First-principles data

Formula  Space group  Functional  Energy of formation [eV per atom]
NaZnSiO4H  P212121  r2SCAN meta-GGA  -2.2
Zn10MgY  Pmmm  r2SCAN meta-GGA  -0.2